## tetragonal intermetallic MoNi2Ga in P4/mmm, #123, lattice fixed to that of MoNi2Al
DFT (r2SCAN) results
calculated bandgap energy: 0.00 eV

## triclinic RbLi2InBr5Cl in P1, #1
PET-OMAD-S (machine-learned potential) results
cell volume per atom: 31.1 Å³/atom

## orthorhombic ZnLiVO4 (zinc lithium vanadium oxide) in Cmcm, #63, pressurized to 5 GPa
HSE06+BSE results
binding energy Eb of the lowest-energy direct exciton: 0.999 eV
lowest bright exciton energy: 3.842 eV
n_BSE(589 nm): 2.167

## CaPd2AsP3 in Imm2
DFT-PBEsol results
remark: without LO-TO splitting
highest optical phonon frequency at Γ: 512 cm^-1

## monoclinic intermetallic Ca2AuGa3 in Cm, #8
hybrid DFT (HSE06) results
cell volume per atom: 21.5 Å³/atom

## monoclinic gallium orthovanadate in P2/c, #13
PBEsol+U results
direction-averaged optical dielectric constant: 7.076
isotropically averaged refractive index n(λ → ∞): 2.660

## monoclinic CdSbP in C2, #5
DFT (LDA) results
calculated bandgap energy: 0.16 eV

## hexagonal intermetallic AuGa5 in P-62m, #189
HISS+SOC results
remark: doubtful: it relaxed to a cell whose proportions differ from the given one's by over 8%
cell volume per atom: 17.9 Å³/atom